Simulation summary

HSE06 on r2SCAN geometries run on amorphous In-Ga-Zn-O (In:Ga:Zn = 1:4:1), O atom (bonded to 2 Ga; to 3 Ga without the defect; 3.18 Å from the defect) at an O vacancy (charge 0; the missing O was bonded to 2 Ga; nearest metals Ga at 1.7 Å, Ga at 1.7 Å, Zn at 2.7 Å, Ga at 2.9 Å and Zn at 3.1 Å) (remark: such values missed their lab check; a learned potential made the glass; the sign means little, as η is near 1) finished: electric quadrupole coupling constant C_Q of the O-17 nucleus = 5.60 MHz